Computed values

crystal, space group, system, functional, computed smallest direct gap [eV], expt.
rock-salt barium selenide, Fm-3m, "(1 1 0) slab, 11.6-Å-thick slab", DFT (PBE), 1.490, "bulk BaSe (NaCl type, Fm-3m): smallest direct gap 3.66 eV (single crystal, 2 K, direct gap at X point)"
Si₃GeSn₂, P3m1, "(11-20) slab, 8.2 Å slab, dangling bonds saturated with H", DFT (PBEsol), 0.953, -